Calculated properties

Formula & Symmetry & Case & Method & Remark & Result \\
\hline
S$_{3}$SbSc(001) & P2$_{1}$/m, monoclinic & terminated by 2 S over Sb & r²SCAN+rVV10 & - & outer atoms move out from slab middle (S) 0.01 Å \\
MgZn$_{2}$Te$_{3}$ (magnesium zinc telluride) & Cc, monoclinic & Zn$_{\mathrm{i}}$ center & r²SCAN+rVV10 with HSE06 band edges & further charges may be stable & transition level above valence band (+2/0) 1.22 eV; transition level below conduction band (+2/0) 1.37 eV \\